| Crystal | Space group | Case | Functional | Remark | Result |
|---|---|---|---|---|---|
| SiC (polytype 3C, space group F-43m, dopant Ga, C-site dopant occupancy 3.12%, concentration 1.5×10²¹ cm⁻³) | - | periodic neutral impurities, r2SCAN lattice of the undoped host, spin-orbit coupling neglected | HSE06 on r2SCAN geometries | not checked against measurements | net magnetic moment per dopant 1 Bohr magnetons; local spin moment m_Ga 0.23 Bohr magnetons; magnetic moment on the nearest neighbors of Ga 0.18 Bohr magnetons |
| OH-terminated amorphous SiO2 (4.1 OH nm⁻²) | - | reaction Mo(CO)6 → Mo(CO)5* + CO at a full inhibitor layer of 2,2,6,6-tetramethyl-3,5-heptanedione (enol) (bound by Hthd + OH* → C11H19O2* + H2O; 1.4 per nm²), less one molecule per cell,, 1.45 nm² slab cell, gas phase at 10 Pa | transition-state theory on HSE06-D3(BJ)//r2SCAN+rVV10 | not checked against measurements; from a constrained structure, not a true saddle; one patch of a glass that a learned potential made; the slab has a lower form; with estimated vibrations | log10(net TOF / s⁻¹) at 150 °C, without competing reactions -8.4; log10(net TOF / s⁻¹) at 250 °C, without competing reactions -6.9; log10(net TOF / s⁻¹) at 350 °C, without competing reactions -5.8 |
| bare TiN(100) surface | - | C atom (bonded to 2 H, C and Al, and to Ti of the surface) of intact adsorbed AlEt3, adsorption density 0.86 nm⁻² | r2SCAN ΔSCF on r2SCAN+rVV10 geometries | its lab check passed, but had no case like this; the hole is probably overscreened in this small cell | BE(C 1s) relative to the Fermi edge with single-line experimental calibration 284.69 eV |
| wurtzite CoO(0001) with 5.7 bridging OH per nm² (a model of cobalt's native oxide) versus methylated amorphous SiO2 (a model of SiOCH), with 2.8 Si-CH3 and 1.4 OH per nm² | - | initial uptake of bis(ethylcyclopentadienyl)ruthenium after the inhibitor acetylacetone (enol) (100 Pa; a layer with a one-molecule gap in each cell wherever it stays), under 10 Pa of precursor | transition-state theory on rev-vdW-DF2//r2SCAN+rVV10 (no better than guessing on published processes) | this method missed its lab check on sticking probabilities; first steps on ideal surfaces, not a film's selectivity; one patch of a glass that a learned potential made; the slab may have a lower form; this approach missed its lab check on selectivity; this method nearly closes the oxide's gap; uptake on SiOCH may be too high; uptake on oxidised Co is rough | orders of magnitude in uptake-rate ratio, oxidized Co over SiOCH, at 250 °C 6.4 |
| wurtzite AlN | P63mc | C on N's site next to interstitial H, charge -1, spin 1/2, about Cs symmetry, nucleus: Al with 3 N at 1.90 to 1.92 Å and 1 C at 1.92 Å, 3.64 Å from the atom with the most spin | HSE06 | this charge is never the stable one; the isotropic part lacks core polarization | ²⁷Al isotropic hyperfine coupling constant 171 MHz; ²⁷Al anisotropic hyperfine constant b (A∥ = a + 2b) 12.1 MHz |
| monoclinic gallia | - | P(O) center, charge state -1, at the O site coordinated by 3 Ga at 1.84–1.94 Å | r²SCAN | such values missed their lab check, which had only other elements | initial-state Ga 2p core-level shift ΔE_B with respect to the perfect crystal for the atom at 2.2 Å from the defect centre -0.31 eV; Ga 2p ΔBE (initial state, defective minus perfect crystal, 2-atom average at 2.3 Å from the defect center) -0.36 eV; Ga 2p ΔBE (initial state, defective minus perfect crystal, 2-atom average at 2.7 Å from the defect center) -0.45 eV; initial-state Ga 2p core-level shift ΔE_B with respect to the perfect crystal for the atom at 3.2 Å from the defect centre -0.24 eV |
| otherwise clean Si(001)-2×1, with one C atom just under the site | - | reaction SiH2Cl* → SiHCl* + H* (decomposition of an adsorbed fragment; the group's H moves to a surface Si atom that is three or more bonds from its site, and its Si atom bonds to a surface Si atom that is two bonds from its site) at the two atoms of one dimer (Si-SiH2Cl and Si-Cl), 2.36 nm² cell | transition-state theory on RPBE//r2SCAN+rVV10 | r2SCAN+rVV10 missed its lab check on barriers | log10 of the rate constant in s⁻¹ at 400 °C 5.7; log10 of the rate constant in s⁻¹ at 600 °C 7.3; log10 of the rate constant in s⁻¹ at 800 °C 8.3; log10 of the rate constant in s⁻¹ at 1000 °C 9.0 |
| RhSi grain boundary (MnP structure type, asymmetric, 41°, planes (1 -1 3)/(-2 -3 4)) | - | - | LAK + Landauer transport | the same calculation in r2SCAN missed its lab check on pure metals' clean boundaries | RA 4.56 fΩ m²; mean electron reflectance with the (1 -1 3) grain as the incident side 57.4 %; mean electron reflectance with the (-2 -3 4) grain as the incident side 62.2 %; Landauer–Büttiker conductance per unit area 0.1312 ×10¹⁵ S/m² |
| La_Zr–V_O complex at the 180° (010) domain wall in orthorhombic Pca2_1 ZrO2 | - | for a complex in the +1 charge state at (0, 0, 0) and (0.25, -0.25, 0.25) of the nonpolar parent cell, 3-fold oxygen site, one complex per 54 Å² of Pbca-like wall, tetragonal distortion inverted, polar layers in registry | LDA on r2SCAN+rVV10 geometries | not checked against measurements; the defect's form is only metastable; uncorrected for its images' field, which can attract the wall | E_b to the domain wall (positive if attractive) 0.061 eV; defect energy offset between the two domains, magnitude 0.001 eV |
| the reaction RhCl(CO)2* + AlI2* → Rh(CO)2* + AlClI2* on Al/Rh-terminated RhAl(110) | - | - | harmonic transition-state theory on r2SCAN+rVV10//rev-vdW-DF2 | the same calculation in rev-vdW-DF2 missed its lab check on barriers; a pose with a barely broken bond is lower; close to its periodic image, so may depend on the cell's size | log10 of the forward reaction rate per site in s⁻¹ at unit coverages and 200 °C 8.8; log10 of the forward reaction rate per site in s⁻¹ at unit coverages and 300 °C 9.6; log10 of the forward reaction rate per site in s⁻¹ at unit coverages and 400 °C 10.2; base-10 logarithm of the per-site reverse rate constant in s⁻¹ at 300 °C and unit coverages 2.7 |
| amorphous InGaZnO4 (a-InGaZnO4) | - | In atom (bonded to 6 O; 2.61 Å from the defect) at interstitial H (charge +1; as a hydroxyl; nearest metals Ga at 2.4 Å, Ga at 2.5 Å, In at 2.5 Å, In at 2.6 Å and Zn at 3.3 Å) | LAK on r2SCAN geometries | such values missed their lab check, which had only other elements; a learned potential made the glass | QCC C_Q for In-115 -83 MHz |
| P21/c HfO2 with 12.5% of the cations replaced by Ce | - | σ = 0, single SQS configuration, Hf28Ce4O64 | r²SCAN | - | orientationally averaged static dielectric constant, clamped cell 19.6; smallest eigenvalue of the static ε_r tensor at zero strain change 16.8; median principal value of the static relative permittivity tensor, constant strain 20.0; maximum principal value of the clamped static dielectric tensor (constant strain) 22.1 |
| surface-bound SiH3SiH2SiH2 on silicon-terminated NiSi2(111) | - | - | rev-vdW-DF2 | this method missed its lab check; some starts fell apart, so it may be short-lived | formation energy relative to SiH4(g) and H2(g) -0.80 eV |
| oxygen vacancy near the a-HfO2/a-InGaZn4O7 interface | - | 6.6 Å into the amorphous InGaZn4O7 from interface 2, total charge 0, reaction: the O vacancy + H2 → 2 H on its cations | RPBE | one path at one site in one model; not checked against measurements | E_IS relative to neutral site + H2(g) 1.29 eV; transition-state energy relative to the isolated neutral site and gas-phase H2 2.17 eV; energy of the final state with respect to the neutral site plus free H2 1.19 eV |
| amorphous In-Zn oxide (In:Zn = 1:2) | - | O atom (bonded to 1 In and 3 Zn; 3.37 Å from the defect) at an O vacancy (charge 0; the missing O was bonded to 4 In; nearest metals In at 1.7 Å, In at 1.8 Å, In at 2.5 Å, Zn at 2.9 Å and In at 2.9 Å) | LAK on r2SCAN geometries | such values missed their lab check; a learned potential made the glass; includes a lasting rearrangement of the glass | ¹⁷O QCC (C_Q) 3.51 MHz |
| clean ruthenium (0001) surface | - | reaction Hf(NMe2)4 → Hf(NMe2)3* + NMe2* (Hf(NMe2)4 = tetrakis(dimethylamido)hafnium) at a full inhibitor layer of benzaldehyde (bound by benzaldehyde → C7H5O* + ½ H2; 2.5 per nm²), less one molecule per cell,, cell footprint 1.57 nm² | r2SCAN+rVV10 | the inhibitors move aside, over an unknown barrier | transition-state Bader charge of the reacting Hf atom 2.43 e; transition-state Bader charge of the reacting N atom -1.06 e |
| the reaction Ir(CH3C(O)CHC(CH2)O)(CO)2* → Ir(CO)2* + CH3C(O)CHC(CH2)O* on Si-terminated IrSi(011) (axes b < a < c) | - | - | optB88-vdW//rev-vdW-DF2 | the same calculation in rev-vdW-DF2 missed its lab check; a bond is so stretched that an adsorbate may be little more than its pieces | activation barrier relative to the adsorbed reactant 0.42 eV |
| cleavage of bromine from surface-bound SiBrCl, with SiCl and Br both staying adsorbed, on tetragonal MoSi2(112) terminated by silicon | - | - | rev-vdW-DF2 | - | Si-Br separation at the saddle point for the dissociating bond 2.46 Å; transition-state imaginary-mode wavenumber with immobile slab atoms, sign dropped 27 cm⁻¹; net Bader charge of the adsorbate at the transition state -0.34 e; ZPE correction to E_a,fwd -0.01 eV |
| TiN(001)/a-ZrO2/TiN(001) stack with an interstitial H | - | at interface 1, 1.8 Å away from the last atomic plane of the electrode, 8.6×10¹³ cm⁻² | PBEsol | one site in one model | Bader electron transfer from the defect to the electrode 0.22; Bader charge of the H atom -0.56 e |
| α-aluminium oxide | No. 167 | diffusion of interstitial N, path: the lowest for long-range travel, charge -3 | r²SCAN | not checked against measurements | activation energy for migration 2.50 eV; pressure derivative of the migration barrier, dE_m/dP 1.8 Å³; ∂E_m/∂ε_biax in the (001) plane, tensile strain positive 0 meV/%; (∂E_m/∂ε)_min over orientations, uniaxial stress along [100], tension positive -65 meV/%; largest (most positive) strain coefficient of the migration energy among orientations, under uniaxial tension along [100] 99 meV/% |
| amorphous In-Ga-Zn oxide (In:Ga:Zn = 3:1:2) | - | In atom (bonded to 5 O at 2.04 to 2.17 Å), defect-free, quenched sample 2 | HSE06 on r2SCAN geometries | such values missed their lab check, which had only other elements; a learned potential made the glass | QCC C_Q for In-115 -193 MHz |
| loss of one H atom from adsorbed CH2CHCHCH2 to the surface, forming CH2CHCHCH* and H*, on Si-terminated TiSi2 (C54) (111) | - | - | r2SCAN+rVV10//rev-vdW-DF2 | not checked against measurements; the surface itself rearranges | reaction energy at infinite separation of the adsorbed species 0.05 eV |
| wurtzite Al0.67Sc0.33N with 16.7% B on the cation sublattice | - | fully relaxed, single Al24Sc16B8N48 SQS, single domain | r2SCAN+rVV10 | - | clamped-ion contribution to the piezoelectric constant e33 -0.44 C/m2; relaxed-ion minus clamped-ion piezoelectric constant e33 2.94 C/m2; unrelaxed-ion elastic constant C33 389 GPa |
| clean tungsten (110) surface | - | reaction HfCp(NMe2)3 → C11H22HfN3* + H* (by C-H scission; HfCp(NMe2)3 = (cyclopentadienyl)tris(dimethylamido)hafnium) at a full inhibitor layer of benzenethiol (bound by PhSH → C6H5* + S* + ½ H2; 2.0 per nm²), less one molecule per cell,, 1.48 nm² slab cell, gas phase at 10 Pa | transition-state theory on r2SCAN+rVV10 | not checked against measurements; with estimated vibrations | Arrhenius activation energy at 250 °C, relative to the adsorbed state 0.76 eV; log10 A (s⁻¹), reaction from the adsorbed state, 250 °C 13.1; common logarithm of the forward reaction rate coefficient (per second, from the adsorbed state) at 250 °C 5.8; log10 of the reverse rate constant in s⁻¹ at 250 °C 3.9; decadic logarithm of the reaction probability per incident molecule at 250 °C -0.4 |